Simulation summary

Within DD-PBE0, LiCaSeCl (R3m) is found to have a computed Eg (direct) of 5.155 eV.

LaAuSe2 (Pnnm) (under biaxial strain of -4.5% in the (010) plane, other dimensions fixed) was studied in PET-OMat-S+D3(BJ) (machine-learned potential), where its min. optical phonon freq. at Γ (imag. as negative) equals -37.62 cm^-1.

Within r²SCAN+D4, LiAg2BiCl6 (R3) is found to have a min. optical phonon freq. at Γ (imag. as negative) of 35.11 cm^-1, a relative permittivity εr (electronic contribution, averaged over directions) of 3.916, a directionally averaged long-wavelength refractive index of 1.979 and a birefringence Δn (ne − no) of -0.051.

BaCuSn3 (I4mm) (-0.5% biaxial strain in the (100) plane) was studied in MACE-MPA-0 (machine-learned potential), where its E_strained − E_unstrained equals 0.215 meV per atom and its avg. in-plane stress (+ = tension) equals -0.254 GPa.

Within r2SCAN meta-GGA, SrCu3S2O2 (Amm2) is found to have an average bond length from S to its 3 closest atoms of 2.191 Å.

BaSb2O4 (R-3m) was studied in optB88-vdW, where its volume per atom equals 20.5 Å³/atom.

PbSiGe2 (Pmm2) was studied in HSE06 hybrid DFT, where its min. optical phonon freq. at Γ (imag. as negative) equals 59.56 cm^-1.

Within MACE-MPA-0 (machine-learned potential), ZnZr3N4 (I4/mmm) is found to have a bulk modulus B0 of 207 GPa.